When a C atom (bonded to N and 3 C; C-N 1.44 Å, C-C 1.54 Å) of intact adsorbed W(NtBu)2(NMe2)2 on bare C54-TiSi2(001) (coverage 0.64 per nm²) is calculated with r2SCAN ΔSCF on r2SCAN+rVV10 geometries (remark: its lab check passed, but had no case like this; the thin slab distorts; the surface is metastable, as it has a lower form; partly dissociated, with a bond stretched by over 18%; a bond of the surface opens), the C 1s BE (vs. E_F, one-point calibration to experiment) is 286.20 eV.

We ran HSE06 (relaxed in HSE06) on interstitial Cl in amorphous In-Ga-Zn-O with an In:Ga:Zn atomic ratio of 1:3:2 (site average) (remark: a learned potential made the glass; not checked against measurements; a lower hop is often missed; one hop doesn't show how mobile it is) and found that its lowest E_m for one Cl hop, q = -1 is 1.34 eV.

We ran r2SCAN on HSE06 geometries on hafnium-site scandium adjacent to oxygen-site nitrogen (Sc_Hf–N_O) in ordered Hf0.5Zr0.5O2 [Pc, monoclinic] (polar orthorhombic phase, Hf and Zr in alternate (001) planes, charge +3, spin 1/2, on the O site with 2 Hf and 1 Zr at a mean 2.11 Å, about C1 symmetry, nucleus: N with 2 O at 1.34 to 1.35 Å, 1 Sc at 2.29 Å and 1 Hf at 2.30 Å, part of the defect and with the most spin) and found that its ¹⁴N NQCC is 4.67 MHz and its net spin within the atom's Voronoi cell is 0.550 electrons.

When a Ga atom (neighbours O at 1.81, 1.85, 1.87 and 1.88 Å; nearest metal Ga at 2.81 Å; 2.11 Å from the defect) at an O vacancy (charge +2; the missing O was bonded to 3 Ga; nearest metals Ga at 2.1 Å, Ga at 2.2 Å, Ga at 3.0 Å, Ga at 3.1 Å and Ga at 3.3 Å) in amorphous Ga2O3 is calculated with HSE06 on r2SCAN geometries (remark: such values missed their lab check; a learned potential made the glass), the C_Q (e²qQ/h) of ⁷¹Ga is -17.7 MHz and the electric field gradient asymmetry parameter is 0.82.

We ran RPBE on r2SCAN+rVV10 geometries on a shorted capacitor of polar (Pca21) Hf0.5Zr0.5O2 (111) between Pt(111) electrodes (6 cation planes thick, ordered alloy, fcc Pt strained to fit the film, abrupt single-domain model, polarization counted from cubic fluorite, with Ta in place of all the outermost cations and 1/2 O added for each outermost cation at its top interface, polarized toward the top interface) (remark: not checked against measurements; an electrode reconstructed; an electrode reconstructed in the reference capacitor) and found that its top-interface CBO shift from the stoichiometric-interface value is -0.34 eV.

When reacted AlMe3 (split into CH3Al (on N) and 2 × CH3 (on Si)) on pristine β-Si3N4(10-10) (θ = 0.76 nm⁻²) is calculated with r2SCAN on r2SCAN+rVV10 geometries (remark: other products may be lower), the E_vac(with adsorbate) − E_vac(without adsorbate) is -0.79 eV.

When a free-standing (001) film of 6 cation layers cut from tetragonal (P42/nmc) HfO2 (indexed on a 3.6 × 3.6 × 5.2 Å cell, with 1 × (O replaced by 2 Cl) on each face per 25 Å² cell) is calculated with HSE06 on r2SCAN+rVV10 geometries (remark: not checked against measurements; it may have no barrier to the lower form; only metastable; the k-mesh can miss a band edge), the average bulk-based EA of the two surfaces is 3.75 eV.

We ran HSE06 on r2SCAN geometries on a single Mo interstitial in bond-switching amorphous SiO2 of ordinary density (q = +1, E_F = E_g/2 above the VBM, average of the lowest-energy sites of all cells) (remark: not checked against measurements; the glass is a bond-switching model) and found that its incorporation energy relative to an isolated Mo atom is -1.54 eV.

We ran CCSD(T)//ωB97X-D3(BJ) on the gas-phase dissociative ionization e⁻ + YCl2(OiPr) → YCl2 + OiPr⁺ (rearranged) + 2 e⁻ (remark: not checked against measurements) and found that its thermodynamic energy threshold E_thr at 0 K is 10.92 eV.

We ran HSE06 ΔSCF on r2SCAN geometries on a Ga atom (neighbours O at 1.83, 1.87, 1.93, 2.03 and 2.09 Å; nearest metal Ga at 3.01 Å; 2.85 Å from the defect) at interstitial H (charge +1; as a hydroxyl; nearest metals Ga at 2.6 Å, Ga at 2.6 Å, In at 2.7 Å, Zn at 2.8 Å and Ga at 2.8 Å) in amorphous InGaZnO_x (In/Ga/Zn molar ratio 2/3/1) (remark: not checked against measurements; a learned potential made the glass; includes a lasting rearrangement of the glass; without the cell's charged background, about 0.2 eV higher per unit of positive charge) and found that its Ga 2p core-level binding energy shift relative to the Ga average in the defect-free film is 0.00 eV.

When the protonolysis reaction BCl2OH(g) + H2O(g) → BCl(OH)2(g) + HCl(g) is calculated with ωB97X-D3(BJ), the length of the reacting B–Cl bond in the first reactant is 1.75 Å, the MBO(B–Cl) for the reacting bond in the first reactant is 1.28, the q_Hirshfeld(B) in the first reactant is 0.22 e, the length of the hydrogen–oxygen bond that reacts in the second reactant is 0.96 Å and the Mayer bond index for the H-O bond that reacts in the second reactant is 1.00.

When the reaction MoOCl4 → MoOCl3* + Cl* (dissociative adsorption) on unpassivated Ir(111) surface (1.02 nm² supercell) is calculated with r2SCAN+rVV10 (remark: this method missed its lab check on barriers; a higher saddle may lie on the way; a lower path may exist; the saddle covers only a later part of the step; the saddle covers only part of the step), the reverse activation energy is 0.42 eV.

When an isolated Se atom on free-standing pristine single-layer 1H-MoS2 is calculated with r2SCAN+rVV10 (remark: bonds of the sheet break open; the guest pulls one of the sheet's atoms from its place; the atom probably desorbs more easily than it passes), the ZPE correction to E_a for passing through the sheet, from the adsorbed configuration is 0.02 eV.

We ran r2SCAN+rVV10 on the band of the O-H stretch of hydrogen-bonded OH bonded to Si (the lower in wavenumber of 2 such; 2 modes per cell) at the reacting site before the step O-H* + SiMe3(NMe2) → O-SiMe3* + HNMe2 on α-quartz SiO2(0001) with 9.7 geminal silanols per nm² (1.4 nm² surface cell) and found that its average interatomic distance in the bonds that stretch is 0.980 Å, its k_∥ (Cartesian, interatomic, along the bond) is 41.2 eV/Å² and its H···O hydrogen bond distance is 1.79 Å.

When an O atom (neighbours Zn at 2.00 Å (which has 4 O), In at 2.05 Å (5 O), In at 2.13 Å (6 O), Zn at 2.18 Å (5 O)) in amorphous InGaZnO_x (In/Ga/Zn molar ratio 2/1/3) (pristine structure from quench run 6) is calculated with LAK ΔSCF on r2SCAN geometries (remark: not checked against measurements; a learned potential made the glass), the O 1s core-level binding energy shift relative to the O average in the defect-free film is -0.31 eV.

We ran r2SCAN meta-GGA on a Zn atom (neighbours O at 1.96, 2.03 and 2.03 Å; H at 1.68 Å; nearest metal Zn at 2.87 Å; 1.68 Å from the defect) at two interstitial H from a split H2 (charge 0; as one H on metal and a hydroxyl; the metals nearest to either H are Zn at 1.7 Å, Zn at 1.8 Å, In at 2.7 Å, Zn at 2.7 Å and Zn at 2.7 Å) in amorphous InGaZnO_x (In/Ga/Zn molar ratio 5/1/6) (remark: not checked against measurements; a learned potential made the glass; with the core hole its sign may differ) and found that its initial-state contribution to the Zn 1s binding energy shift from the average over Zn atoms in the defect-free film is 0.40 eV and its initial-state Zn 1s core-level binding energy shift relative to the same atom in the defect-free structure is 0.16 eV.